First-principles data

| Compound | Symmetry | Functional | Remark | Bulk modulus [GPa] |
|---|---|---|---|---|
| CsIBr2 | R-3m | vdW-DF3-opt1 | - | 14 |
| Ru2AlSi | P4/mmm, #123 | GGA-PBEsol | - | 248 |
| Ca2LaRh | Cmcm, #63 | PET-OMAD-S (machine-learned potential) | - | 30 |
| Zn3CuO4 | Pm-3m, #221 | vdW-DF-C09 | - | 202 |
| LaFeCoB2 | I-4m2, #119 | MACE-MPA-0 (machine-learned potential) | - | 115 |
| La2Fe4AsPN2 | Amm2, #38 | GGA-PBEsol | doubtful: it relaxed to a cell whose proportions differ from the given one's by over 8% | 167 |
| Sr3AsSb | Pmmn | GGA-PBEsol | - | 35 |
| YScO4 | Cm, #8 | MACE-MPA-0 (machine-learned potential) | - | 164 |
| AgCdAlTe3 | Cm, #8 | PET-OMat-S (machine-learned potential) | - | 39 |
| MnFe6Ge6 | P6/mmm, #191 | r²SCAN | doubtful | 126 |
| Hf3Zr2S4Se6 | Cm | rVV10 | - | 36 |
| ordered Pt5In0.5Ga2.5 | P2/m, #10 | r²SCAN | - | 188 |